{"compound": "LiCu2Cd", "space_group": "P6_3/mmc", "method": "PET-MAD-S 1.6 (machine-learned potential)", "softest optical mode frequency at q = 0 (negative if unstable) [1/cm]": 66.22}
{"compound": "WMoSi4", "space_group": "P21/m", "method": "PET-OMat-S (machine-learned potential)", "softest optical mode frequency at q = 0 (negative if unstable) [1/cm]": 147.9}
{"compound": "NiZnInSb", "space_group": "P3m1", "method": "SevenNet-0 (machine-learned potential)", "softest optical mode frequency at q = 0 (negative if unstable) [1/cm]": 76.34}
{"compound": "In2GaAsSb2", "space_group": "P3m1", "method": "PET-MAD-S 1.6 (machine-learned potential)", "softest optical mode frequency at q = 0 (negative if unstable) [1/cm]": 36.28}
{"compound": "MgFeO2", "space_group": "R-3m", "method": "MACE-MPA-0 (machine-learned potential)", "softest optical mode frequency at q = 0 (negative if unstable) [1/cm]": 145.0}
{"compound": "CdAl2", "space_group": "Immm", "method": "RPBE", "remark": "doubtful: it relaxed to a cell whose proportions differ from the given one's by over 8%", "softest optical mode frequency at q = 0 (negative if unstable) [1/cm]": 76.82}
{"compound": "TiW4", "space_group": "C2/m", "method": "EAM (force field)", "softest optical mode frequency at q = 0 (negative if unstable) [1/cm]": 109.6}
{"compound": "ordered Sn0.5Ge0.25Si0.25", "space_group": "C2/m", "method": "PET-OMAD-S (machine-learned potential)", "softest optical mode frequency at q = 0 (negative if unstable) [1/cm]": 32.16}
{"compound": "CoCu2", "space_group": "I4/mmm", "method": "PBEsol", "softest optical mode frequency at q = 0 (negative if unstable) [1/cm]": 155.9}
{"compound": "Cu4OS", "space_group": "P-43m", "method": "PBEsol", "softest optical mode frequency at q = 0 (negative if unstable) [1/cm]": -25.58}
{"compound": "PdNi2", "space_group": "C2/c", "method": "PET-OMat-S (machine-learned potential)", "softest optical mode frequency at q = 0 (negative if unstable) [1/cm]": 101.4}
{"compound": "Y2AlSnSi2", "space_group": "C2/m", "method": "PET-OMat-S (machine-learned potential)", "softest optical mode frequency at q = 0 (negative if unstable) [1/cm]": 99.98}
{"compound": "Mg2PCl", "space_group": "P-6m2", "method": "PBEsol", "softest optical mode frequency at q = 0 (negative if unstable) [1/cm]": 97.59}
{"compound": "CoPdGeSi", "space_group": "P4mm", "method": "MACE-MPA-0 (machine-learned potential)", "softest optical mode frequency at q = 0 (negative if unstable) [1/cm]": 123.0}
{"compound": "ordered AlAs0.25Sb0.75", "space_group": "Cm", "method": "PBEsol", "softest optical mode frequency at q = 0 (negative if unstable) [1/cm]": 48.98}
{"compound": "Fe2CoAl", "space_group": "P4/mmm", "method": "EAM (force field)", "remark": "doubtful: it relaxed to a cell whose proportions differ from the given one's by over 8%", "softest optical mode frequency at q = 0 (negative if unstable) [1/cm]": 188.3}
{"compound": "Pb3SSeTe", "space_group": "Imm2", "method": "PBE", "softest optical mode frequency at q = 0 (negative if unstable) [1/cm]": -66.03}
{"compound": "ScVSi4", "space_group": "F222", "method": "PBEsol", "softest optical mode frequency at q = 0 (negative if unstable) [1/cm]": 158.1}
{"compound": "V2RuFe", "space_group": "P4/mmm", "method": "PBEsol", "softest optical mode frequency at q = 0 (negative if unstable) [1/cm]": 137.7}
{"compound": "NbSiC2", "space_group": "R3m", "method": "PBEsol", "softest optical mode frequency at q = 0 (negative if unstable) [1/cm]": 136.9}
{"compound": "MgCd3S2Se2", "space_group": "Cm", "method": "PET-OMat-S (machine-learned potential)", "softest optical mode frequency at q = 0 (negative if unstable) [1/cm]": 38.43}
{"compound": "Ni2AuSn", "space_group": "Fm-3m", "method": "PET-OMat-S (machine-learned potential)", "softest optical mode frequency at q = 0 (negative if unstable) [1/cm]": 127.7}
{"compound": "MnFe2Ni3", "space_group": "Pmmm", "method": "MEAM (force field)", "softest optical mode frequency at q = 0 (negative if unstable) [1/cm]": 50.23}
{"compound": "ordered HgS0.5Se0.5", "space_group": "P3m1", "method": "PBEsol+D3", "softest optical mode frequency at q = 0 (negative if unstable) [1/cm]": 19.71}
{"compound": "ZrSiC2", "space_group": "P6_3mc", "method": "PBEsol", "softest optical mode frequency at q = 0 (negative if unstable) [1/cm]": 40.81}
{"compound": "In3PSb2", "space_group": "P3m1", "method": "PET-OMAD-S (machine-learned potential)", "softest optical mode frequency at q = 0 (negative if unstable) [1/cm]": 29.99}
{"compound": "InAlS3", "space_group": "R3c", "method": "SevenNet-0 (machine-learned potential)", "softest optical mode frequency at q = 0 (negative if unstable) [1/cm]": 73.09}
{"compound": "ordered Mg0.6Zn0.4O", "space_group": "C2/m", "method": "PBE", "softest optical mode frequency at q = 0 (negative if unstable) [1/cm]": 132.6}
{"compound": "Nb2Mo3", "space_group": "C2/m", "method": "PBE", "softest optical mode frequency at q = 0 (negative if unstable) [1/cm]": 146.6}
{"compound": "lithium gallium sulfide (LiGaS2)", "space_group": "I-42d", "method": "PBE", "softest optical mode frequency at q = 0 (negative if unstable) [1/cm]": 115.1}
{"compound": "RuPdGe2", "space_group": "P21", "method": "SevenNet-0 (machine-learned potential)", "softest optical mode frequency at q = 0 (negative if unstable) [1/cm]": 54.39}
{"compound": "Fe2PtNi", "space_group": "Pmmm", "method": "EAM (force field)", "softest optical mode frequency at q = 0 (negative if unstable) [1/cm]": 92.67}